{"formula": "the reaction CH3C* → CH2C* + H* on Al/Cu-terminated θ-CuAl2(101)", "xc": "r2SCAN+rVV10//rev-vdW-DF2", "remark": "not checked against measurements; the surface itself rearranges", "reaction energy (each species adsorbed separately) [eV]": 0.10}
{"formula": "bare Au(111)", "case": "reaction NH3 → NH2* + H* (dissociative adsorption), 1.16 nm² cell", "xc": "RPBE//r2SCAN+rVV10", "remark": "r2SCAN+rVV10 missed its lab check on barriers", "activation barrier (from the adsorbed state) [eV]": 2.27, "transition-state energy (relative to the separated reactants) [eV]": 2.19, "reverse barrier [eV]": 0.30}
{"formula": "amorphous In-Ga oxide (In:Ga = 2:1)", "case": "In atom (bonded to 6 O at 2.12 to 2.33 Å), defect-free, quenched sample 4", "xc": "r2SCAN with semicore states", "remark": "such values missed their lab check, which had only other elements; a learned potential made the glass", "quadrupole coupling C_Q of ¹¹⁵In [MHz]": -138}
{"formula": "amorphous indium gallium zinc oxide with an atomic ratio of In:Ga:Zn = 5:1:3", "case": "O atom (neighbours Zn at 1.93 Å (which has 4 O), Zn at 1.97 Å (4 O), Zn at 1.98 Å (4 O), In at 2.40 Å (5 O); 3.06 Å from the defect) at an O vacancy (charge 0; the missing O was bonded to 3 In and 1 Zn; nearest metals Zn at 1.7 Å, In at 2.0 Å, In at 2.2 Å, In at 2.8 Å and Zn at 3.0 Å)", "xc": "r2SCAN ΔSCF", "remark": "not checked against measurements; a learned potential made the glass; it may ionize in a larger cell", "core-level O 1s binding-energy shift (relative to its element's mean in the defect-free film) [eV]": -0.45}